wurtzite aluminum nitride (P63mc) / G₀W₀@r2SCAN (without spin-orbit coupling, for such light atoms) / calculated G0W0+SOC direct band gap 6.36 eV / calculated energy of the minimum direct gap above E_g in G₀W₀ with SO coupling 0.00 eV
OsPb2H6 (Fm-3m) / G₀W₀@r2SCAN (with r2SCAN's spin-orbit coupling added) / calculated G0W0+SOC direct band gap 2.20 eV / calculated energy of the minimum direct gap above E_g in G₀W₀ with SO coupling 0.50 eV
monoclinic germylrubidium (Cm) / G₀W₀@r2SCAN (with r2SCAN's spin-orbit coupling added) / calculated G0W0+SOC direct band gap 4.98 eV / calculated energy of the minimum direct gap above E_g in G₀W₀ with SO coupling 0.00 eV
trigonal CsGeSiH (P3m1) / G₀W₀@r2SCAN (with r2SCAN's spin-orbit coupling added) / calculated G0W0+SOC direct band gap 2.12 eV / calculated energy of the minimum direct gap above E_g in G₀W₀ with SO coupling 0.00 eV
defect chalcopyrite Al2CdTe4 / G₀W₀@r2SCAN (with r2SCAN's spin-orbit coupling added) / calculated G0W0+SOC direct band gap 2.75 eV / calculated energy of the minimum direct gap above E_g in G₀W₀ with SO coupling 0.00 eV
rhombohedral LiSbSe2 (R-3m) / G₀W₀@r2SCAN (with r2SCAN's spin-orbit coupling added) / calculated G0W0+SOC direct band gap 1.11 eV / calculated energy of the minimum direct gap above E_g in G₀W₀ with SO coupling 0.03 eV
In4S3 (Pnnm) / G₀W₀@r2SCAN (with r2SCAN's spin-orbit coupling added) / calculated G0W0+SOC direct band gap 1.34 eV / calculated energy of the minimum direct gap above E_g in G₀W₀ with SO coupling 0.00 eV
cubic boron nitride (F-43m) / G₀W₀@r2SCAN (without spin-orbit coupling, for such light atoms) / calculated G0W0+SOC direct band gap 11.57 eV / calculated energy of the minimum direct gap above E_g in G₀W₀ with SO coupling 4.97 eV